Simulation summary

fluorinated anatase TiO2(101) with 5.2 terminal and 5.2 bridging F per nm², after replacement of 3.4 O per nm² by 2 F each, 1.16 nm² supercell | r2SCAN+rVV10 (remark: a rebuilt layer, which a real surface needn't reach; from a provisional projection) | mean ICOHP of the intact back bonds to F before the modification (lifted surface Ti bonded to 2 F of the added atoms): -3.18 eV | mean ICOHP of the intact back bonds to F after the modification (lifted surface Ti bonded to 2 F of the added atoms): -2.50 eV